Calculated properties

Rb2Tl2ZnF6 in C2/m was studied in r2SCAN, where its energy separation between the two highest valence bands equals 0.09 eV. Pt5Cu4Ga in P4/mmm was studied in r2SCAN, where its bare Drude plasma energy equals 6.37 eV, its minimum unscreened ħω_p over polarizations equals 5.88 eV, its negative of the ratio of the real to the imaginary part of the permittivity at 633 nm equals 0.38, its fraction of incident sunlight absorbed by an opaque specimen equals 33 %, its T_lum (film thickness 10 nm) equals 27 % and its width of the hyperbolic region equals 0.00 eV. Within r²SCAN+rVV10, C₁₂H₁₃NO₆ in No. 2 is found to have an effective mass of electrons of 6.70 m_0. Au2 Hf1 Pd6 in No. 136 was studied in r2SCAN, where its NN Hf–Pd separation equals 2.76 Å and its NN Pd–Au separation equals 2.78 Å.